Calculated properties

ωB97M-V//ωB97X-D3(BJ) gives the gas-phase reaction MoCl5 + Si(CH3)(OSiH3)3 → Mo(CH3)Cl4 + SiCl(OSiH3)3 (second reactant: a molecular model of a methyl; surface modeled: a low-k organosilicate) (remark: not checked against measurements) a Gibbs free energy of reaction at 100 °C and 1 bar of -24.7 kJ/mol, a Gibbs free energy of reaction at 200 °C and 1 bar of -25.8 kJ/mol, a Gibbs free energy of reaction at 300 °C and 1 bar of -26.8 kJ/mol and a Gibbs free energy of reaction at 400 °C and 1 bar of -27.7 kJ/mol.